Calculated properties

r2SCAN run on orthorhombic S3 Sr2 Zn1 (Pnma, no. 62), 300 K finished: median speed (heat carriers along the best direction) = 1.7 km/s, median lifetime (heat carriers along the best direction) = 6.3 ps
r2SCAN+rVV10 run on FeOCl-type TiNBr, 600 K finished: median speed (heat carriers along the worst direction) = 1.7 km/s, median lifetime (heat carriers along the worst direction) = 27 ps
r2SCAN+rVV10 run on trigonal S1 Se1 Zr1 (P3m1, no. 156), 300 K finished: median speed (heat carriers along the worst direction) = 1.7 km/s, median lifetime (heat carriers along the worst direction) = 83 ps
r2SCAN run on monoclinic O5 P1 Ru1 (C2/c, no. 15), 300 K finished: median speed (heat carriers along the best direction) = 3.5 km/s, median lifetime (heat carriers along the best direction) = 7.3 ps